With HSE, we obtain for Si on Zn's site with added H near the interface of amorphous HfO2 on amorphous InGaZn4O7 (2.3 Å into the amorphous InGaZn4O7 from interface 1) (remark: one site in one model; not checked against measurements) a binding energy (positive if bound) relative to interstitial H 5.8 Å into the amorphous InGaZn4O7 (Fermi level at the VBM of amorphous InGaZn4O7) of 0.04 eV, a binding energy (positive if bound) relative to interstitial H 5.8 Å into the amorphous InGaZn4O7 (Fermi level at mid-gap of amorphous InGaZn4O7) of 0.04 eV and a binding energy (positive if bound) relative to interstitial H 5.8 Å into the amorphous InGaZn4O7 (Fermi level at the CBM of amorphous InGaZn4O7) of 0.04 eV.